- In4S4Si [Cc], antimony replacing sulfur (site 3 of 4), site fraction 1/16: DFT-PBEsol mean shortest interatomic distance from the doping site 2.581 Å, change in cell volume per atom 2.439 %
- AlAsGaN [P2221], (110) facet, 10.7 Å thick film: DFT-HSE06 IP 5.2 eV
- LaMnP2Ru [I-4m2], (100) facet, 4.0 Å thick film: DFT-r2SCAN mean density of states in a window of roughly ±0.2 eV centred on EF 0.379 states/eV per atom, DOS spin polarization near EF 43.75 %, largest atomic spin magnetic moment 2.716 Bohr magnetons
- Co6Ni6Pd3Pt [Fmm2]: DFT-r2SCAN mean density of states in a window of roughly ±0.4 eV centred on EF 0.887 states/eV per atom, DOS spin polarization near EF -70.02 %, largest atomic spin magnetic moment 2.087 Bohr magnetons, energy of mixing ΔE_mix (reference states: Co3Pt2Ni3 and Co3Pd2Ni3, both in space group Pmmm) 0.828 meV atom⁻¹
- CuPd6Pt [P4/mmm], neutral copper vacancy, calculated in a cell of 32 atoms: DFT-r2SCAN mean outward NN displacement Δr around the defect -0.018 Å, displacement d_max of the most displaced host atom 0.021 Å
- AlS2Sn [R-3m], neutral carbon at an interstitial site, calculated in a cell of 28 atoms: DFT-HSE06 mean density of states in a window of roughly ±0.4 eV centred on EF 0.116 states/eV per atom
- K2S4SrZn2 [C2/m]: PET-OMat-S (machine-learned potential) bulk modulus B 23 GPa
- B3P2Sb [P3m1], neutral phosphorus vacancy (site 4 of 4), calculated in a cell of 48 atoms: DFT-r2SCAN (remark: doubtful: the cell, or its vacuum, may be too small for this result) largest atomic spin magnetic moment 0.374 Bohr magnetons
- SnSi3C [Cm]: PET-OMAD-S (machine-learned potential) formation energy 0.3 eV per atom
- C6GeSi6Sn [Cm]: DFT-HSE06 mean density of states in a window of roughly ±0.4 eV centred on EF 0.067 states/eV per atom
- PtV3Zr2 [P63/mmc]: DFT-PBEsol mean density of states in a window of roughly ±0.4 eV centred on EF 1.010 states/eV per atom
- HgTe5Zn4 [Imm2], (100) facet, 4.3 Å thick film: DFT-r2SCAN electron affinity 3.2 eV
- Au8Al [C2/m], neutral Au vacancy (site 1 of 3), 27-atom cell, Au-rich: PET-MAD-S 1.6 (machine-learned potential) ΔEf 0.3 eV
- O6Ru2Sr [P-31m], platinum replacing ruthenium, site fraction 1/6: DFT-r2SCAN cell parameter a 5.267 Å, c-axis lattice parameter 5.149 Å, doped-site bond distance d_avg, averaged over the 6 nearest neighbours 1.992 Å, change in cell volume per atom 0.620 %
- In2NiY [Cmcm]: DFT-PBEsol mean density of states in a window of roughly ±0.4 eV centred on EF 0.483 states/eV per atom, Voigt–Reuss–Hill shear modulus 45.24 GPa, polycrystalline Young's modulus (Hill) 116.6 GPa, isotropic Poisson ratio (VRH) 0.288, longitudinal sound velocity vl (polycrystalline) 4.412 km/s, polycrystalline shear wave velocity 2.406 km/s
- Hf2CuGe2 [C2/m]: TASK mean density of states in a window of roughly ±0.2 eV centred on EF 0.342 states/eV per atom